| Formula | Space group | Functional | Result |
|---|---|---|---|
| RbTcHCl6 | P1 | r2SCAN+rVV10 shifted to the HSE06 gap | refractive index at 589 nm in a direction 41° from the a axis 1.91; n(589 nm) at 34° from c 2.06; refractive index at 589 nm for light polarized at 40° to b 2.14 |
| CaAu(SeO3)2 | C2/c | r2SCAN shifted to the HSE06 gap | refractive index at 589 nm in a direction 22° from the a axis 1.85; n(589 nm) at 24° from c 2.06; refractive index along the b axis at 589 nm 2.50 |
| LiAgFeBr5 | C2/c | r2SCAN+U+rVV10 shifted to the HSE06 gap | n(589 nm) at 3° from c 2.12; refractive index at 589 nm nearly parallel to a* 2.18; refractive index along the b axis at 589 nm 2.27 |
| Li2Mg2US6 | C2/m | r2SCAN shifted to the HSE06 gap | n(589 nm, E ⊥ ab) 2.57; index of refraction for a-polarized light (589 nm) 2.70; refractive index along the b axis at 589 nm 2.80 |
| CsLiPtCl6 | P312 | r2SCAN+rVV10 shifted to the HSE06 gap | index of refraction at 589 nm for light polarized perpendicular to the c-axis 1.91; refractive index at 589 nm for light polarized along c 1.88 |
| pavonite (AgBi3S5) | - | r2SCAN shifted to the HSE06 gap + spin-orbit coupling | n (λ = 589 nm, E nearly ⊥ ab) 4.00; refractive index at 589 nm in a direction 9° from the a axis 4.43; refractive index along the b axis at 589 nm 4.99 |
| C6H4BrCu2N5 | Cc | r2SCAN+rVV10 shifted to the HSE06 gap | refractive index along the b axis at 589 nm 1.88; n (λ = 589 nm, E nearly ⊥ ab) 2.17; refractive index at 589 nm in a direction 6° from the a axis 2.50 |
| (NH4)3Zr2(SO4)F9·2H2O | C2/m | r2SCAN+rVV10 shifted to the HSE06 gap | n (λ = 589 nm, E nearly ⊥ ab) 1.54; refractive index at 589 nm in a direction 5° from the a axis 1.55; refractive index along the b axis at 589 nm 1.57 |
| Cs2HgPb | Cmcm | r2SCAN shifted to the HSE06 gap | index of refraction for a-polarized light (589 nm) 2.38; refractive index along the b axis at 589 nm 2.82; refractive index at 589 nm for light polarized along c 2.21 |
| LiPbAuSe2 | P2/c | r2SCAN+rVV10 shifted to the HSE06 gap | n(589 nm, E ⊥ ab) 3.28; index of refraction for a-polarized light (589 nm) 3.53; refractive index along the b axis at 589 nm 3.65 |
| ThI2Br2 | C2/m | r2SCAN+rVV10 shifted to the HSE06 gap | n(589 nm) at 6° from c 2.08; refractive index at 589 nm nearly parallel to a* 2.14; refractive index along the b axis at 589 nm 2.27 |
| CuTe2I | P21/c | r2SCAN+rVV10 shifted to the HSE06 gap | n(589 nm) at 47° from c 4.06; refractive index along the b axis at 589 nm 3.95; refractive index at 589 nm in a direction 21° from the a axis 4.31 |
| Cs2H3AsSeO8 | P-1 | r2SCAN shifted to the HSE06 gap | refractive index at 589 nm in a direction 30° from the a axis 1.57; n(589 nm) at 48° from c 1.59; n(589 nm) at 44° from c 1.62 |
| C2F4 | P21/c | r2SCAN+rVV10 shifted to the HSE06 gap | refractive index along the b axis at 589 nm 1.39; refractive index at 589 nm in a direction 14° from the a axis 1.45; n(589 nm) at 42° from c 1.63 |
| zinc succinate | C2 | r2SCAN shifted to the HSE06 gap | n(589 nm) at 12° from c 1.52; refractive index along the b axis at 589 nm 1.57; refractive index at 589 nm in a direction 31° from the a axis 1.68 |
| LaCoTeO6 | P312 | r2SCAN+U shifted to the HSE06 gap | index of refraction at 589 nm for light polarized perpendicular to the c-axis 2.05; refractive index at 589 nm for light polarized along c 1.99 |